First-principles data

Compound	Symmetry	Case	Method	Bulk modulus B_0 [GPa]
Pd2AlPb3	Fmm2, No. 42	cell parameters taken from Pd2InPb3	PBEsol	66